Computed values

Crystal	Symmetry	System	Theory	Remark	Result
(101) surface of α-cristobalite SiO2 with a single-silanol density of 4.9 nm⁻²	-	surface O atom (bonded to Si, and to Hf of the adsorbate; 0.4 Å below the adsorbate-free surface's top heavy atom) beside the adsorbed product of the step O-H* + Hf(NEtMe)4 → O-Hf(NEtMe)3* + HNEtMe, coverage 0.61 per nm²	r2SCAN on r2SCAN+rVV10 geometries	the product may have lower forms	initial-state Bader charge of O (no core hole) -1.49 e; QTAIM charge of O in the presence of the core hole, including the hole's charge -0.84 e
clean α-Al2O3(0001)	-	surface O atom (bonded to 3 Al, and to Al of the adsorbate; level with the adsorbate-free surface's top heavy atom; one of 3 alike) beside reacted AlHMe2 (split into CH3Al (on O), H (on Al) and CH3 (on Al)), coverage 0.73 per nm²	r2SCAN on r2SCAN+rVV10 geometries	other products may be lower	initial-state Bader charge of O (no core hole) -1.70 e; QTAIM charge of O in the presence of the core hole, including the hole's charge -0.98 e; range of initial-state O 1s core-level shifts among like atoms (max − min) 0.25 eV
monoclinic HfO2	P21/c	Mg on Hf's site next to Si on Hf's site, charge -2	DFT-r2SCAN	-	net Bader charge of one oxygen atom located 3.0 Å from the center of the defect, for the lower-valued of 2 kinds of site there -1.48 e; Bader charge of one O atom 3.0 Å from the defect center (higher value of the 2 types at that distance) -1.31 e; Bader partial charge q on one hafnium atom lying 3.1 Å from the defect center 2.62 e; Bader partial charge q on one oxygen atom lying 3.3 Å from the defect center -1.30 e; Bader partial charge q on one oxygen atom lying 3.6 Å from the defect center -1.37 e; Bader partial charge q on one oxygen atom lying 3.7 Å from the defect center -1.29 e